orthorhombic In$_{2}$Ga$_{3}$BN$_{6}$ (Pmm2, orthorhombic)
functional: r²SCAN+SOC
energy of formation: -0.29 eV per atom

monoclinic In$_{2}$SiGeO$_{7}$ (P2$_{1}$, monoclinic)
functional: PBEsol
energy of formation: -1.99 eV per atom

tetragonal MoFe$_{2}$AlN (P4/mmm, tetragonal)
functional: PBEsol
energy of formation: -0.35 eV per atom

V4SiTe8 (F-43m)
functional: r2SCAN
remark: doubtful
energy of formation: -0.44 eV per atom

orthorhombic Bi$_{2}$Te$_{3}$ (Pnma, orthorhombic)
functional: vdW-DF2
energy of formation: -0.17 eV per atom
experiment: Bi2Te3 (rhombohedral, R-3m): formation enthalpy -18.7 kcal/mol (298 K)

MgZrPdAl (F-43m)
functional: r2SCAN
energy of formation: -0.50 eV per atom

orthorhombic Rb$_{2}$LiBi (Cmcm, orthorhombic)
functional: LDA
energy of formation: -0.47 eV per atom

HfSnS3Te (P3m1)
functional: r²SCAN+rVV10
energy of formation: -1.05 eV per atom

RbNaI2O6 (Pm)
functional: SevenNet-0 (machine-learned potential)
energy of formation: -0.97 eV per atom

cubic CsCaIrH$_{6}$ (F$\bar{4}$3m, cubic)
functional: HSE06
remark: doubtful: it includes the strain energy of another functional's geometry
energy of formation: -0.45 eV per atom

Sc2Ru3Sn (Cmmm)
functional: r2SCAN
energy of formation: -0.55 eV per atom

orthorhombic SrMgC$_{4}$ (Cmmm, orthorhombic)
functional: PET-MAD-S 1.6 (machine-learned potential)
energy of formation: 0.08 eV per atom

trigonal V$_{3}$Ta$_{2}$NbC$_{6}$ (P$\bar{3}$m1, trigonal)
functional: mBEEF
remark: doubtful: it includes the strain energy of another functional's geometry
energy of formation: -0.50 eV per atom

cubic Zr$_{4}$BN$_{3}$ (Pm$\bar{3}$m, cubic)
functional: HSE06
energy of formation: -1.60 eV per atom

hexagonal Be$_{5}$Sc (P6/mmm, hexagonal)
functional: SevenNet-l3i5 (machine-learned potential)
energy of formation: -0.23 eV per atom

tetragonal ordered Mg$_{0.2}$Hg$_{0.4}$Zn$_{0.4}$Se (I$\bar{4}$m2, tetragonal)
functional: vdW-DF3-opt2
energy of formation: -0.56 eV per atom

Sc4AuGa3 (P4/mmm)
functional: r2SCAN
energy of formation: -0.71 eV per atom

monoclinic ordered TiSi$_{0.25}$Ge$_{0.75}$ (Cm, monoclinic)
functional: r²SCAN+SOC
remark: doubtful: it includes the strain energy of another functional's geometry
energy of formation: -0.67 eV per atom

monoclinic ordered PbGeSe$_{0.5}$S$_{0.5}$Te (Pm, monoclinic)
functional: N12
energy of formation: -0.22 eV per atom

SrAg3Si2 (P6/mmm)
functional: r2SCAN
energy of formation: -0.02 eV per atom

tetragonal VMo (P4/nmm, tetragonal)
functional: HSE06
energy of formation: -0.11 eV per atom

cubic CdSrMgMoO$_{6}$ (F$\bar{4}$3m, cubic)
functional: PBEsol
energy of formation: -2.15 eV per atom

tetragonal Ti$_{2}$Ru$_{3}$PtAl$_{2}$ (P4/mmm, tetragonal)
functional: OFR2
energy of formation: -0.86 eV per atom

V4AlZn5 (P1)
functional: PET-OMat-S (machine-learned potential)
energy of formation: 0.00 eV per atom

Zr2SiGeO8 (I-4m2)
functional: HSE06
energy of formation: -2.96 eV per atom

tetragonal Mg$_{2}$TeH$_{2}$ (I4/mmm, tetragonal)
functional: HSE06
remark: doubtful: it includes the strain energy of another functional's geometry
energy of formation: -0.36 eV per atom

double perovskite Ba$_{2}$LuSbO$_{6}$
functional: HSE06
remark: doubtful: it includes the strain energy of another functional's geometry
energy of formation: -2.80 eV per atom

trigonal ZrSnSe$_{3}$Te (P3m1, trigonal)
functional: OFR2
remark: doubtful: it includes the strain energy of another functional's geometry
energy of formation: -0.84 eV per atom

rhombohedral Ti$_{3}$Mo$_{3}$RhCu (R3, rhombohedral)
functional: r²SCAN+SOC
energy of formation: -0.20 eV per atom

rhombohedral Ti$_{2}$GaN (R$\bar{3}$m, rhombohedral)
functional: PET-OMat-S (machine-learned potential)
energy of formation: -1.20 eV per atom

TiPt2S2Se4 (Cm)
functional: rVV10
energy of formation: -0.64 eV per atom

SnGe2Te3 (Cm)
functional: r2SCAN
energy of formation: -0.10 eV per atom